AgLuS2 in I41md by r2SCAN meta-GGA -> calculated band-gap energy 1.3 eV
Li2TbTl in Fm-3m by DFT (PBEsol) -> formation enthalpy -0.3 eV atom⁻¹
Nb2Se9 in P-1 by r²SCAN+rVV10 -> ρ 5.21 g/cm^3, decomposition energy (negative if stable) -6 meV per atom, cohesive energy 4.03 eV atom⁻¹
YAgAl3 in I-4m2 by r2SCAN meta-GGA -> formation enthalpy -0.4 eV atom⁻¹
BaPb2HfO6 in R3 by r2SCAN meta-GGA -> electron band mass 0.50 m0
Li4SrP2 in R-3m by r2SCAN meta-GGA -> B_0 44 GPa
Li3NbO3 in P-6m2 by r2SCAN meta-GGA -> cell volume per atom 10 Å^3/atom
SrSbS2F in P2_1/m by HSE06 hybrid DFT -> calculated band-gap energy 0.8 eV